monoclinic ScNb₂O₆ (No. 14) / r2SCAN+rVV10 / volume: 11.8 Å³/atom